First-principles data

Within r²SCAN, TaNbAsP (space group Cm) is found to have an enthalpy of mixing ΔH_mix from the Cm end members TaNbP2 and TaNbAs2 of 8.634 meV/atom.